First-principles data

We ran DFT-PBEsol on ordered Zr1.5Ti0.5N2O in Amm2, No. 38 (remark: doubtful: it relaxed to a cell whose proportions differ from the given one's by over 8%) and found that its mean electronic relative permittivity is 6.561 and its long-wavelength refractive index (mean over directions) is 2.561.
When TiPd2O6 in P-31m, No. 162 (lattice fixed to that of ZrPd2O6) is calculated with AK13 (remark: doubtful), the mean electronic relative permittivity is 13.31 and the long-wavelength refractive index (mean over directions) is 3.648.